Computed values

a substrate-free Hf₀.₅Zr₀.₅O₂ film with a thickness of 3 cation layers, cut parallel to the (111) plane of the polar Pca21 crystal (P ∥ c, alt. Hf/Zr planes, 1×2 cell, 1 O²⁻ per 91 Å² relocated from (−) face to (+) face) was studied in HSE06 on r²SCAN+rVV10 geometries (remark: not checked against measurements), where its γ_surf (mean of both faces) equals 1.21 J/m^2, its energy measured from that of the bulk P21/c monoclinic structure equals 638.4 meV per cation, its energy of the parent bulk crystal relative to the bulk monoclinic (P21/c) phase equals 66.5 meV per cation, its formation energy per surface charge pair, referenced to the bare film (negative values are favorable) equals -0.256 eV, its vacuum-level shift on going from the negatively to the positively polarised face equals 0.19 eV and its IP − IP_bare (each from the bulk valence band edge and averaged over both faces) equals -0.14 eV.

an unsupported 8-cation-layer ZrO₂ (100) slab cleaved from the tetragonal P42/nmc phase (indexed with a = 3.6 Å, b = 3.6 Å, c = 5.2 Å, 1 × (O → 2 F) per 37 Å² surface cell on each side) was studied in LDA on r²SCAN+rVV10 geometries (remark: not checked against measurements; it may have no barrier to the lower form; only metastable), where its γ_surf (mean of both faces, relative to the crystal and free HF and H2O at 0 K) equals 0.44 J/m^2, its ΔE vs. bulk m-phase (P21/c) and free HF and H₂O at 0 K equals 183.4 meV per cation and its size of the vacuum-level shift from one face to the other equals 0.00 eV.

Within r²SCAN on r²SCAN+rVV10 geometries, a free-standing (-111) film of 5 cation layers cut from monoclinic (P21/c) HfO2 (2×1 cell, bare) (remark: not checked against measurements) is found to have a γ_surf (mean of both faces) of 1.26 J/m^2, an energy measured from that of the bulk P21/c monoclinic structure of 343.4 meV per cation and a size of the vacuum-level shift from one face to the other of 0.00 eV.

a Pbcn TiO₂ (100) slab model (α-PbO₂ prototype, 6 cation layers, no substrate) (pristine surface, indexed using lattice parameters 4.5, 5.5 and 4.9 Å) was studied in PBEsol on r²SCAN+rVV10 geometries (remark: not checked against measurements), where its γ_surf (mean of both faces) equals 1.30 J/m^2 and its size of the vacuum-level shift from one face to the other equals 0.00 eV.